Within HISS, a sheet of MoReSe4 (space group Pmmn) (4 layers) is found to have a calculated band gap of 0.00 eV. Within r2SCAN meta-GGA, CdZn2CuTi2MgSi2 (space group #38) is found to have an E_f of -0.23 eV/atom. A Ti-for-Hf substitution (next to 9 Au and 1 Pd) in Au3PdHf2 (space group #99) (substitution level 1/8) was studied in r2SCAN+SOC (remark: doubtful: it includes the strain energy of another functional's geometry), where its substitutional energy equals 0.47 eV. Within DFT (PBEsol), the neutral O vacancy (site 1 of 4) in V3MgO4F4 (space group #6) (supercell of 24 atoms) is found to have a net spin magnetic moment per cell of 10 μB and a highest spin moment of any atom of 1.635 μB. Within HSEsol, a PbScIO6(11-20) slab (space group #149) (slab thickness = 10.7 Å) is found to have an EA of 4.56 eV. Within PET-OMat-S (machine-learned potential), a Sb-for-Mo substitution in MoN (space group #156) (substitution level 1/18) is found to have a substitutional energy of 4.29 eV. Within r2SCAN meta-GGA, a Re-for-Al substitution (4-fold site) in theta-Al2O3 (12.5% Re substitution) is found to have a calculated ε(lowest unoccupied) − ε(highest occupied) of 1.428 eV. Within r2SCAN+rVV10, the neutral As vacancy (site 4 of 5) in Ga2In4PAs5 (space group #25) (supercell of 24 atoms) is found to have a calculated largest E_g near the Fermi energy of 0.240 eV and a calculated ε(lowest unoccupied) − ε(highest occupied) of 0.000 eV.